First-principles data

## K₂MnSn₃O₈ (R3m), 119Sn Mössbauer spectrum
r2SCAN results
Sn isomer shift relative to CaSnO₃ or SnO₂: 0.29 mm/s
quadrupole splitting (QS) at the Sn site: -0.98 mm/s
Vzz at the Sn nucleus: 11.8 ×10²¹ V/m²
quadrupole asymmetry parameter for tin: 0.07

## K2CuF8 (C2/m)
r2SCAN shifted to the HSE06 gap results
calculated optical absorption onset relative to Eg: 0.09 eV
direct-transition absorption onset at α = 10 × 10⁴ cm⁻¹: 3.86 eV
linear absorption coefficient (direct transitions, 589 nm): 0.00 per μm
ideal solar cell efficiency for a 0.5 μm thick absorber with direct absorption only: 6.6 %

## Cs2Li2HfSe4 (C222)
r2SCAN+rVV10 results
number of 5p electrons per cesium atom in filled states: 6.0
occupied Cs 5p band centre relative to the VBM: -8.01 eV
number of 5d electrons per hafnium atom in filled states: 2.9
number of 4p electrons per selenium atom in filled states: 4.9
occupied Se 4p band centre relative to the VBM: -1.46 eV

## ThTa₂O₇ (C2/m)
r2SCAN results
C44: 52.1 GPa
C55: 75.1 GPa
C66: 46.0 GPa
C15: -3.0 GPa
C25: -9.5 GPa
C35: -38.1 GPa

## BaNb₅O₈ (P4/m)
r2SCAN results
G: 92.4 GPa
E-modulus: 238 GPa
Poisson coefficient: 0.29
ρ: 6.71 g/cm^3
bulk modulus of elasticity: 184 GPa
universal anisotropy: 0.89

## K3TaPo3Se (R3m)
r2SCAN+rVV10 results
cohesive energy Ec: 3.48 eV/atom
ρ: 5.44 g/cm^3
DFT+SOC formation energy: -0.782 eV/atom

## rubidium periodate (I4₁/a)
r2SCAN results
Vzz at the Rb nucleus: -0.35 ×10²¹ V/m²
quadrupole asymmetry parameter for rubidium: 0.00
magnitude of the Rb quadrupole coupling constant: 1.12 MHz
highest zero-field quadrupole resonance frequency of the Rb nuclei: 0.560 MHz
Vzz at the I nucleus: 0.49 ×10²¹ V/m²
quadrupole asymmetry parameter for iodine: 0.00

## Hf₄Bi₂SbAs (P3̄m1)
r2SCAN results
ε1 at 633 nm: 2.6
imaginary part of the dielectric function at 633 nm: 16

## Dy₂Ni₃B₆ (Cmmm)
r2SCAN results
resistivity–mean free path product along the worst axis: 24.7 ×10⁻¹⁶ Ω m²
current spin polarization: 8 %

## IrS2 (C2/m)
r2SCAN results
absorption cross section per particle volume (C_abs/V) for a small sphere immersed in water, 400 to 700 nm: 7.6 μm²/μm³
absorption cross section per particle volume (C_abs/V) for a small sphere immersed in water, 700 to 1350 nm: 3.6 μm²/μm³

## NiCoFeO₄ (Imma)
r2SCAN+U results
width of the fully spin-polarized energy window below the VBM: 0.66 eV
width of the fully spin-polarized energy window above the CBM: 0.08 eV

## KRu(PO₄)₂ (P1̄)
r2SCAN results
mean atomic spin moment of ruthenium including its induced spin density: 3 μ_B

## Cs₂NpTe₃ (Cmcm)
r2SCAN+rVV10 results
electron band mass: 0.17 m_e

## SrMg₃₀CoO₃₂ (P4/mmm)
r2SCAN+U results
E_hull: 43 meV/atom
ρ: 3.75 g/cm^3

## Au₈ZnGa₂ (P1̄)
r2SCAN results
C44: 28.1 GPa
C55: 30.9 GPa
C66: 33.1 GPa
C14: -0.3 GPa
C15: 4.9 GPa
C16: 2.8 GPa

## MnFe2GaN (C2/m)
r2SCAN results
mean Bader basin volume V_Bader of Mn: 10.7 Å³
mean Bader basin volume V_Bader of Fe: 11.1 Å³
mean Bader basin volume V_Bader of Ga: 15.9 Å³
mean Bader basin volume V_Bader of N: 8.8 Å³